Calculated properties

Q: What does HSE06+D3 give for C4H12Br4FeP (F-43m) (at 0.5 GPa)?
A: The hole mass (harmonic mean over directions) is 1.109 m_e and the largest spin moment on one atom is 3.945 μB.